Computed values

rutile titania, Cr at the Ti position, charge +1, spin 1/2, about C1 symmetry, nucleus: Ti with 6 O at 1.90 to 2.01 Å, 2.94 Å from the atom with the most spin; HSE06 (remark: hardly checked against measurements for such a metal); isotropic hyperfine parameter a for ⁴⁷Ti -8.10 MHz; dipolar hyperfine constant T for ⁴⁷Ti (A∥ = a_iso + 2T) -0.59 MHz
baddeleyite-type hafnia, complex formed by Ba at the Hf position and Ti at the Hf position, charge -3, spin 1/2, about C1 symmetry, nucleus: Ti with 6 O at 1.83 to 2.24 Å, part of the defect and with the most spin; r2SCAN on HSE06 geometries (remark: transition-metal guests' couplings missed their lab check; much of the isotropic part may be the PAW potential's error; the orbital term is left out, and may be large; in a test radical the isotropic part was over 25% off the all-electron value); isotropic hyperfine parameter a for ⁴⁷Ti 32.4 MHz
tetragonal STO (I4/mcm), Re at the Ti position, charge +1, spin 1, about C1 symmetry, nucleus: Ti with 6 O at 1.90 to 2.00 Å, 3.91 Å from the atom with the most spin; PBEsol on HSE06 geometries (remark: hardly checked against measurements for such a metal; some of the distortion may be the host's own); isotropic hyperfine parameter a for ⁴⁷Ti 2.16 MHz; dipolar hyperfine constant T for ⁴⁷Ti (A∥ = a_iso + 2T) -0.32 MHz